{"compound": "hydroxylated monoclinic HfO2(-111), with 2.3 terminal OH and 2.3 bridging OH per nm²", "system": "O atom (bonded to C and Ti, and to Hf of the surface; one of 2 alike) of intact adsorbed Ti(OiPr)4, coverage 0.57 per nm²", "method": "HSE06 ΔSCF on r2SCAN+rVV10 geometries", "remark": "its lab check passed, but had no case like this", "BE(O 1s) relative to E_vac of the surface prior to adsorption (single-line experimental calibration) [eV]": 536.12, "ΔBE(O 1s) vs. the substrate peak [eV]": 0.92}
{"compound": "(101) surface of α-cristobalite SiO2 with a single-silanol density of 4.9 nm⁻²", "system": "O atom (in a molecule with no bond to the surface; bonded to C and Si; accepting an H bond from O; one of 2 alike) of intact adsorbed SiHMe(OEt)2, at a coverage of 0.61/nm²", "method": "r2SCAN ΔSCF on r2SCAN+rVV10 geometries", "remark": "its lab check passed, but had no case like this", "BE(O 1s) relative to E_vac of the surface prior to adsorption (single-line experimental calibration) [eV]": 538.20, "ΔBE(O 1s) vs. the substrate peak [eV]": 0.22, "O 1s XPS shift due to initial-state effects, measured from the substrate's own peak [eV]": 0.34, "core-hole screening contribution to the O 1s BE shift relative to the substrate signal [eV]": -0.12}
{"compound": "hydroxyl-terminated α-Al2O3(0001) at a bridging OH coverage of 15.3 nm⁻²", "system": "surface O atom (bonded to H and 2 Al, and to Fe of the adsorbate; donating 2 H bonds to O; 0.1 Å above the adsorbate-free surface's top heavy atom) beside the adsorbed product of the step Fe(CO)5 → Fe(CO)4* + CO, at a coverage of 0.73/nm²", "method": "HSE06 ΔSCF on r2SCAN+rVV10 geometries", "remark": "its lab check passed, but had no case like this; the product may have lower forms; less sure, as electrons probably drifted into a level that the hole pulls down", "BE(O 1s) relative to E_vac of the surface prior to adsorption (single-line experimental calibration) [eV]": 535.77, "ΔBE(O 1s) vs. the substrate peak [eV]": 1.61}
{"compound": "O-covered Pt(111) (0.25 ML, fcc sites, 2×2)", "system": "O atom (in C8H10O2Ru; bonded to C; the lower in binding energy of 2 such) of the adsorbed product of the step Ru(dmbd)(CO)3 → Ru(dmbd)(CO)2* + CO* (dmbd = 2,3-dimethylbutadiene), at a coverage of 0.94/nm²", "method": "RPBE ΔSCF on r2SCAN+rVV10 geometries", "remark": "its lab check passed, but had no case like this; the program warned about the relaxation's electronic state; the product may have lower forms", "O 1s core-level binding energy relative to EF (calibrated against one experimental peak) [eV]": 531.00}
{"compound": "hydroxylated m-ZrO2(-111) at a bridging OH coverage of 4.5 nm⁻²", "system": "surface O atom (bonded to 3 Zr, and to Si of the adsorbate; 0.6 Å below the adsorbate-free surface's top heavy atom) beside intact adsorbed Si2Cl6, at a coverage of 0.75/nm²", "method": "PBEsol ΔSCF on r2SCAN+rVV10 geometries", "remark": "its lab check passed, but had no case like this; partly dissociated, with a bond stretched by over 18%; a bond of the surface opens", "BE(O 1s) relative to E_vac of the surface prior to adsorption (single-line experimental calibration) [eV]": 535.63, "ΔBE(O 1s) vs. the substrate peak [eV]": 0.80}
{"compound": "bare β-Ga2O3(010)", "system": "O atom (bonded to C; O-C 1.13 Å) of intact adsorbed Mo(CO)6, coverage 0.73 per nm²", "method": "r2SCAN ΔSCF on r2SCAN+rVV10 geometries", "remark": "its lab check passed, but had no case like this; the surface is metastable, as it has a lower form; less sure, as electrons probably drifted into a level that the hole pulls down", "BE(O 1s) relative to E_vac of the surface prior to adsorption (single-line experimental calibration) [eV]": 540.41, "ΔBE(O 1s) vs. the substrate peak [eV]": 4.07, "core-hole screening contribution to the O 1s BE shift relative to the substrate signal [eV]": 0.41}
{"compound": "bare, distorted (100) surface of cubic TaN", "system": "O atom (bonded to 2 O) of intact adsorbed O3, at a coverage of 0.65/nm²", "method": "r2SCAN ΔSCF on r2SCAN+rVV10 geometries", "remark": "its lab check passed, but had no case like this; the thin slab distorts; the surface is metastable, as it has a lower form; the slab is probably too thin, so it may be 0.4 eV off; at best metastable, as a reacted form is lower", "O 1s core-level binding energy relative to EF (calibrated against one experimental peak) [eV]": 532.50}
{"compound": "pristine anatase TiO2(101)", "system": "surface O atom (bonded to O and 2 Ti; 1.8 Å below the adsorbate-free surface's top heavy atom; one of 2 alike) beside reacted XeF2 (split into Xe (with no bond to the surface) and 2 × F (on Ti)), at a coverage of 0.86/nm²", "method": "r2SCAN ΔSCF on r2SCAN+rVV10 geometries", "remark": "its lab check passed, but had no case like this; other products may be lower; less sure, as electrons probably drifted into a level that the hole pulls down", "BE(O 1s) relative to E_vac of the surface prior to adsorption (single-line experimental calibration) [eV]": 537.92, "ΔBE(O 1s) vs. the substrate peak [eV]": 2.34, "core-hole screening contribution to the O 1s BE shift relative to the substrate signal [eV]": 0.66}